Calculated properties

Within rVV10, ZrV$_2$S$_3$Se$_3$ in P3m1 is found to have a density of states within about 0.2 eV of the Fermi level of 0.433 states/eV per atom, a spin polarisation near the Fermi level of 71.65 % and a largest spin moment on one atom of 1.144 μB.